When a W–Mg defect pair (W<sub>Hf</sub>–Mg<sub>Hf</sub>) in m-hafnium oxide (charge -2, spin 1, about C1 symmetry, nucleus: O with 1 W at 1.96 Å, 1 Hf at 1.99 Å and 1 Mg at 2.17 Å, 1.96 Å from the atom with the most spin) is calculated with DD-PBE0 on HSE06 geometries, the a<sub>iso</sub>(¹⁷O) is 0.54 MHz, the ¹⁷O dipolar hyperfine coupling T (A∥ = a<sub>iso</sub> + 2T) is -2.98 MHz, the electric quadrupole interaction constant eQV_zz/h of O-17 is -2.67 MHz and the net unpaired spin inside the atomic Voronoi polyhedron is 0.068 electrons.